DFT results

PBE0-D3(BJ)//ωB97X-D3(BJ) predicts that gaseous AlMe(CF3) (name: methyl(trifluoromethyl)aluminium) (remark: not checked against measurements) has a vertical ionization energy of 8.15 eV, an adiabatic ionization energy (the cation is rearranged) of 6.04 eV, a vertical electron affinity of 1.19 eV, an adiabatic electron affinity of 1.57 eV and an anion vertical detachment energy of 1.91 eV.
scalar-relativistic PBE0 gives a free pair of neutral potassium and lutetium atoms (lowest-energy electronic solution found, head-on encounter, energy as E$_{CM}$) (remark: not checked against measurements) a distance of closest approach (at 1000 eV) of 0.595 Å and a distance of closest approach (at 3000 eV) of 0.4246 Å.
r2SCAN+rVV10 predicts that the reaction Si2H6(g) → SiH3* + SiH3* (dissociative adsorption) at the two atoms of one dimer (bare Si and bare Si) on Si(001)-(2×1):Br surface, apart from the reacting sites (A = 2.36 nm² per surface cell) has a Si-Si distance at the transition state (a bond that the reaction forms, shorter of two) of 2.61 Å, a Si-Si distance at the transition state (a bond that the reaction forms, longer of two) of 2.78 Å, a Si-Si distance at the transition state (a bond that the reaction breaks) of 2.55 Å and a lower bound on the transition state's imaginary frequency of 180 cm-1.
r2SCAN+rVV10 predicts that atomic H adsorbed on α-quartz SiO2(0001) with 9.7 F per nm² (surface coverage 0.70 /nm²) (remark: not checked against measurements) has an adsorption energy (negative if bound) of -0.07 eV and an adsorption energy (against half a free H2 molecule) of 2.27 eV.
PBEsol ΔSCF on r2SCAN+rVV10 geometries predicts that an O atom (in CO; bonded to C, and to Ti of the surface) of reacted CoCp(CO)2 (split into C5H5Co (on Si and Ti), CO (on Ti) and CO (on Si and Ti)) on bare C54-TiSi2(001) (coverage 0.64 per nm²) (remark: its lab check passed, but had no case like this; the thin slab distorts; the surface is metastable, as it has a lower form; other products may be lower) has a core-level O 1s binding energy (from the Fermi level, calibrated to one measured line) of 530.76 eV.
r2SCAN meta-GGA gives an O atom (bonded to 3 In, 1 Ga and 1 Zn; to 2 In, 1 Ga and 1 Zn without the defect; 3.92 Å from the defect) at interstitial H (charge -1; as a hydroxyl; nearest metals Zn at 2.6 Å, Ga at 2.7 Å, In at 2.7 Å, Zn at 2.8 Å and Ga at 2.8 Å) in InGaZnO$_4$ in the amorphous state (remark: not checked against measurements; a learned potential made the glass; metals trap two of the electrons, and in HSE06 such forms are almost never as stable as charge +1; without the cell's charged background, about 0.2 eV higher per unit of positive charge; with the core hole its sign may differ) an initial-state O 1s binding-energy shift (relative to its element's mean in the defect-free film) of 0.05 eV and an initial-state O 1s binding-energy shift (relative to the same atom without the defect) of 0.13 eV.
r2SCAN meta-GGA gives diffusion of the interstitial O along the Σ5 (310)[001] symmetric tilt grain boundary in CsCl-type NiAl (remark: not checked against measurements) a segregation energy from the same defect in bulk NiAl (negative if bound) of -2.10 eV.
HSE06 hybrid DFT predicts that a Ga vacancy with added 2 H near the interface of amorphous SiO2 on amorphous InGaZnO4 (model 2) (2.4 Å from interface 1 on the amorphous InGaZnO$_4$ side) (remark: one site in one model; includes a wider rearrangement of the stack; the defect moves or rebonds away from this site; not checked against measurements) has a binding energy (positive if bound) relative to 2 separate atoms of interstitial H 5.0 Å into the amorphous InGaZnO4 (Fermi level at mid-gap of amorphous InGaZnO4) of 0.26 eV.
PBE0-D3(BJ)/SMD//B3LYP-D4 gives the rupture of the Si–N linkage of SiF$_3$–NHSiH$_3$ (a molecular model of silicon nitride) by H$_3$PO$_4$ and H$_3$O⁺ acting together in water (microsolvated by 3 additional H2O, c(preassociated etchant) = 1 mol/L, associative path) (remark: this method missed its lab check; in ωB97M-V/SMD it lies below a neighboring minimum, so is no barrier from that side) a Gibbs energy of the first transition state relative to the separated reactants (Si-O forms, 25 °C) of 29.8 kJ/mol.
PBEsol ΔSCF on r2SCAN+rVV10 geometries predicts that a surface W atom (bonded to 10 W, and to O of the adsorbate; 0.3 Å above the adsorbate-free surface's top heavy atom) beside reacted Si(OEt)4 (split into C6H15O3Si (on W) and C2H5O (on W)) on pristine W(110) (at a coverage of 0.88/nm²) (remark: its lab check passed, but had no case like this; other products may be lower) has a core-level W 4f7/2 binding energy (from the Fermi level, calibrated to one measured line) of 31.83 eV and a core-level W 4f7/2 binding-energy shift (relative to the substrate's own line) of 0.44 eV.
DD-PBE0 on HSE06 geometries predicts that a F–C defect pair (F$_{O}$–C$_{O}$) in monoclinic hafnium dioxide in P2$_1$/c, monoclinic (charge 0, spin 1/2, on the O site with 4 Hf at a mean 2.20 Å and the O site with 3 Hf at a mean 2.08 Å, about C1 symmetry, nucleus: Hf with 5 O at 2.07 to 2.17 Å, 1 F at 2.21 Å and 1 C at 2.23 Å, 2.23 Å from the atom with the most spin) (remark: this charge is never the stable one; the isotropic part lacks core polarization) has an isotropic ¹⁷⁷Hf hyperfine coupling a of 95.1 MHz and an axial ¹⁷⁷Hf hyperfine coupling b (A∥ = a + 2b) of 12.6 MHz.
RPBE//rev-vdW-DF2 gives CF$_3$C(O)O* dissociation to CF$_3$CO* + O* at the (0001) surface of ruthenium an activation barrier from the adsorbed reactant of 1.11 eV.
transition-state theory on optB88-vdW//r2SCAN+rVV10 predicts that the reaction O-H* + SiMe3(NMe2) → O-SiMe3* + HNMe2 (SiMe3(NMe2) = (dimethylamino)trimethylsilane) on a-Ta$_2$O$_5$ with an OH site density of 4.7 sites/nm² (1.27 nm² supercell, gas pressure 10 Pa) (remark: not checked against measurements; one patch of a glass that a learned potential made; the slab has a lower form; with estimated vibrations) has a Arrhenius activation energy of desorption of the gaseous product (250 °C) of 0.39 eV and a log10 of the rate constant of desorption of the gaseous product in s⁻¹ (250 °C) of 11.4.
rev-vdW-DF2 predicts that an 8-layer stack of H-MoTe2 in AbA BcB CaC AbA BcB CaC AbA BcB stacking (stacking sequence read from the bottom up, capital letters denote anions) (remark: not checked against measurements) has a spacing between the facing atomic planes of layers 1 and 2 (from the bottom) of 3.442 Å, a spacing between the facing atomic planes of layers 2 and 3 (from the bottom) of 3.448 Å, a spacing between the facing atomic planes of layers 3 and 4 (from the bottom) of 3.450 Å, a spacing between the facing atomic planes of layers 4 and 5 (from the bottom) of 3.451 Å, a spacing between the facing atomic planes of layers 5 and 6 (from the bottom) of 3.450 Å and a spacing between the facing atomic planes of layers 6 and 7 (from the bottom) of 3.448 Å.
optB88-vdW//rev-vdW-DF2 gives CH$_3$CH(CH$_3$)OH(a) → CH$_3$C(CH$_3$)OH(a) + H(a) on the Ir(111) surface with a preadsorbed fluorine density of 11.6 atoms/nm² (in-plane cell area 1.03 nm²) (remark: the same calculation in rev-vdW-DF2 missed its lab check on clean surfaces' barriers; the barrier may be too low, as DFT didn't follow the whole path; any barrier to entering the layer is left out) an energy of the transition state relative to the gas-phase reactant of -1.78 eV.
optB86b-vdW on r2SCAN geometries gives substitutional Ir (Ir$_{Cu}$) in copper in Fm$\bar{3}$m, cubic (remark: not checked against measurements) a solution energy (against bulk Ir) of 0.34 eV.
ωB97M-V//r2SCAN+rVV10 gives ClF$_3$/rutile SnO$_2$(110), hydroxylated (terminal OH: 4.7 nm⁻², bridging OH: 4.7 nm⁻²) (0.78 intact molecules per nm²) (remark: not checked against measurements; depends on the slab's thickness; a bond of the surface opens) an adsorption energy (negative if bound) of -0.56 eV.
PBEsol ΔSCF on HSE06 geometries predicts that an O atom (bonded to 2 Si at 1.65 Å with an angle of 150°; 3.8 Å from the defect's centre; 0.2 Å into the Si0.75Ge0.25 from the interface) at interstitial H (charge +1; 3.8 Å into the Si0.75Ge0.25 from the interface) in a stack of film of SiO$_2$ on (001) Si$_{0.75}$Ge$_{0.25}$ fully strained to Si (remark: atoms' shifts narrowly missed their lab check; one small model of the interface; the alloy is an ordered stand-in; includes this model's interface dipole) has a core-level O 1s binding-energy shift (relative to the mean line inside the amorphous SiO2 without the defect) of -0.85 eV, an initial-state part of the O 1s shift (relative to the mean line inside the amorphous SiO2 without the defect) of 0.60 eV and a final-state (screening) part of the O 1s shift (relative to the mean line inside the amorphous SiO2 without the defect) of -1.45 eV.
ωB97M-V//ωB97X-D3(BJ) gives the gas-phase reaction HfHF$_2$⁻ → HfF$_2$⁻ + H (remark: not checked against measurements) a dissociation energy at 0 K of 2.96 eV.
HSE06 ΔSCF on r2SCAN+rVV10 geometries predicts that an N atom (in F4H3MoN2; bonded to 2 H and N; donating an H bond to F) of the adsorbed product of the step N-MoF5* + N2H4 → N-MoF4(NHNH2)* + HF (earlier: MoF6 binds at N-H and loses F as HF) on Si$_3$N$_4$(0001) (β phase, NH$_2$: 6.0 nm⁻², NH: 6.0 nm⁻²) (at a coverage of 0.67/nm²) (remark: not checked against measurements; the product may have lower forms) has a core-level N 1s binding-energy shift (relative to N bonded to 2 H and N in gaseous N2H4) of -2.39 eV.
r2SCAN+rVV10 on rev-vdW-DF2 geometries gives an ordered monolayer of the carboxylic acid C19H38O2 (R-COOH → RCOO* + H*, R = octadecyl, H* on a surface anion) on bare Cu2O(111) (4.84 molecules per nm², 3 per cell) (remark: not checked against measurements; a non-stoichiometric surface may be more stable; not every molecule is bonded to the surface; protons moved, so the layer isn't quite the equation's product; includes a rearrangement of the surface) a reaction energy per molecule (from the uncoated surface and the gas, negative if favourable) of -2.89 eV.
r2SCAN+rVV10//rev-vdW-DF2 predicts that Hf2Zn in I4/mmm (remark: not checked against measurements) has a harmonic enthalpy of formation at 298 K of -0.206 eV/atom.
CCSD(T)//PBE0-D3(BJ) predicts that the gas-phase reaction B(NEt2)3 + HF → BF(NEt2)2 + HNEt2 (remark: not checked against measurements; the barrier from the reactants' complex may be much higher) has an activation enthalpy at 298 K (one step, from separated reactants) of 45.8 kJ/mol.
B2GP-PLYP-D3(BJ)//ωB97X-D3(BJ) gives gaseous Ir(MeCp) (name: (methylcyclopentadienyl)iridium) (remark: the singlet is spin-contaminated, so the true gap is probably about twice this) an electronic energy of the singlet relative to the triplet of 0.26 eV.